Computed values

* nickel niobium oxide (NiNbO$_4$) [No. 12]: r²SCAN+rVV10 volume per atom 11.8 Å³/atom
* scandium gallium nitride (Sc$_5$Ga$_2$N$_7$) [No. 12], (001)-oriented surface, 13.7 Å thick layer: r²SCAN+SOC electron affinity 2.28 eV
* Mg-Ni-Zn compound Mg$_5$NiZn$_4$ [No. 123]: WC (remark: doubtful: it includes the strain energy of another functional's geometry) ΔE$_f$ -0.06 eV atom⁻¹
* yttrium chromium carbide (Y$_2$Cr$_2$C$_3$) [No. 12]: r2SCAN unit-cell parameter a 10.38 angstrom, b-axis lattice constant 3.378 angstrom, length of lattice vector c 5.547 angstrom
* Al3GaAs3Sb [Cm]: PBEsol directionally averaged hole effective mass (harmonic mean) 0.203 m_e, excess enthalpy over a mechanical mixture of Pm Ga$_4$As$_3$Sb and Pm Al$_4$As$_3$Sb 1.786 meV/atom
* Sc-Co-In compound Sc$_2$CoIn [No. 123], (110)-oriented surface, 8.9 Å thick layer: LDA vacuum work function 3.57 eV
* cesium sodium silver oxide (CsNa$_2$AgO$_2$) [No. 69]: r2SCAN median optical transition energy E$_{med}$ 5.833 eV
* Y2Cu3Zn4Al [P-4m2], Si substituting for Al, 1 in 4: r2SCAN density of states within about 0.4 eV of the Fermi energy 0.490 states/eV per atom
* Zr-Ni-Pd-Al compound Zr$_3$Ni$_2$PdAl$_3$ [No. 189]: r2SCAN density ρ 6.468 g/cc, average distance from each atom to its closest neighbor 2.622 angstrom, unit-cell parameter a 6.971 angstrom, length of lattice vector c 3.528 angstrom, avg. distance from Ni to its 9 NNs 2.701 angstrom
* AgCu3 [P4/nmm]: SG4 (remark: doubtful: it includes the strain energy of another functional's geometry) ΔE$_f$ 0.05 eV atom⁻¹
* aluminum titanium tantalum oxide (AlTiTaO$_6$) [No. 102], (100)-oriented surface, 9.2 Å thick layer: HSE06 ionization potential (IP) 8.97 eV
* AgAl7 [P4/mmm], neutral Ag vacancy, 32-atom cell, Al-rich: HSE06 (remark: doubtful: it includes the strain energy of another functional's geometry) E$_f$ 0.65 eV